Ba3Ag4Bi4 [Immm]
functional: r2SCAN+rVV10
net spin moment: 0.00 μ_B/atom

CsZnTl₄ [Cmcm]
functional: DFT-r2SCAN
net spin moment: 0.00 μ_B/atom

Hf₄Zn₂O [C2/m]
functional: DFT-r2SCAN
net spin moment: 0.00 μ_B/atom

SrCuIn₄ [Cmcm]
functional: DFT-r2SCAN
net spin moment: 0.00 μ_B/atom

TiAl3-type NbGa₃
functional: DFT-r2SCAN
net spin moment: 0.00 μ_B/atom

CaVSi₄O₁₁ [Pna2₁]
functional: r2SCAN+U
remark: the magnetic order is undecided
net spin moment: 0.00 μ_B/atom

Tm6CoBi2 [P-62m]
functional: DFT-r2SCAN
remark: 4f moments left out
net spin moment: 0.35 μ_B/atom

Ba2Sr2As2O [I4/mmm]
functional: r2SCAN+rVV10
net spin moment: 0.00 μ_B/atom

Ta₆V₇ [R3̄m]
functional: BEEF-vdW
net spin moment: 0.00 μ_B/atom

SrCaRu2O6 [Pmc21]
functional: DFT-r2SCAN
net spin moment: 0.40 μ_B/atom

ordered Ba₀.₅Sr₀.₅TiO₃ [I4mm]
functional: DFT-r2SCAN
net spin moment: 0.00 μ_B/atom

Nb₂Cu [Fmmm]
functional: DFT-PBEsol
net spin moment: 0.00 μ_B/atom

α-calcium pentafluoroaluminate
functional: DFT-r2SCAN
net spin moment: 0.00 μ_B/atom

ordered CuIn₀.₅Al₀.₅S₂ [I4̄]
functional: r2SCAN+rVV10
net spin moment: 0.00 μ_B/atom

Ca₃Nb₂O₈ [C2/m]
functional: DFT-r2SCAN
net spin moment: 0.00 μ_B/atom

cubic germanium telluride
functional: r2SCANh
net spin moment: 0.00 μ_B/atom

CaTeO3 [P21]
functional: r2SCAN+rVV10
net spin moment: 0.00 μ_B/atom

MnGa₄Al [I4/mcm]
functional: DFT-r2SCAN
net spin moment: 0.00 μ_B/atom

Ta₃Mo [Immm]
functional: DFT-r2SCAN
net spin moment: 0.00 μ_B/atom

Ca₂GaSn [Amm2]
functional: DFT-r2SCAN
net spin moment: 0.00 μ_B/atom

CsPrZnSe3 [Cmcm]
functional: r2SCAN+rVV10
remark: 4f moments left out
net spin moment: 0.00 μ_B/atom

CaMn₂Bi₂ [P2₁/m]
functional: r2SCAN+rVV10
net spin moment: 0.00 μ_B/atom

Au₂Bi₃Sb [R3̄]
functional: r2SCAN+rVV10
net spin moment: 0.00 μ_B/atom

Hf₅Ge₂Si₂ [Cmce]
functional: DFT-r2SCAN
net spin moment: 0.00 μ_B/atom